Crystal; Symmetry; Case; Functional; Calculated VBM–CBM gap [eV]
YRhGa(010); Pnma, No. 62; 6.4 Å film; DFT-PBEsol; 0.00